Computed values

monoclinic HfO$_{2}$, (Sr$_\text{Hf}$–V$_\text{O}$) defect complex, O site surrounded by 3 Hf atoms averaging 2.08 Å away, m$_{tot}$(q = +1) = 1 μB, m$_{tot}$(q = 0) = 0 μB | HSE06 (remark: one charge is never the lowest (negative U); such energies were too low in their lab check) | vertical photoluminescence energy for electron capture at charge +1: 3.83 eV
4H-SiC, (F$_\text{C}$–V$_\text{C}$) defect complex, kk configuration on C sites, total magnetic moment 0 μ_B for q = +1 and 1 μ_B for q = 0, metastable configuration for q = +1 | HSE06 (remark: such energies were too low in their lab check) | vertical photoluminescence energy for electron capture at charge +1: 0.59 eV | vertical photoionization energy for electron emission from charge state 0: 1.74 eV | vertical optical emission energy, defect to valence band, charge 0 before capture: 1.40 eV | vertical photoionisation energy for hole release from charge state +1: 2.55 eV